{"formula": "α-cristobalite SiO2(101) with a single-silanol surface concentration of 4.9 × 10¹⁴ cm⁻²", "case": "reaction La-O-H* + Zr(NMe2)4 → La-O-Zr(NMe2)3* + HNMe2 (next cycle's ligand exchange; following O-H* + LaCp3 → O-La(C5H5)2* + CpH and then O-La(C5H5)2* + H2O → O-La(C5H5)(OH)* + CpH and then O-La(C5H5)(OH)* + H2O → O-La(OH)2* + CpH; the grafted La is bonded to two O and two OH of the surface), in-plane supercell area of 1.63 nm²", "xc": "r²SCAN+rVV10", "remark": "the starting surface has a lower form", "TS bond length of the new H-N bond [Å]": 1.43, "TS bond length of the new Zr-O bond [Å]": 2.11, "TS bond length of the scissile O-H bond [Å]": 1.14, "TS bond length of the scissile Zr-N bond [Å]": 2.25, "lower bound on the magnitude of the TS imaginary frequency [cm⁻¹]": 918}
{"formula": "monoclinic HfO2(001) with a bridging hydroxyl coverage of 7.6 OH/nm²", "case": "reaction O-H* + Ta(NMe2)5 → O-Ta(NMe2)4* + HNMe2 (first ligand exchange), A = 1.06 nm² per surface cell", "xc": "r²SCAN+rVV10", "remark": "crowded by its periodic images", "transition-state interatomic distance of the H–N bond made in the reaction [Å]": 1.36, "transition-state interatomic distance of the Ta–O bond made in the reaction [Å]": 2.15, "TS bond length of the O–H bond that is cleaved [Å]": 1.13, "TS bond length of the Ta–N bond that is cleaved [Å]": 2.28, "lower bound on ν_imag at the transition state [cm⁻¹]": 299}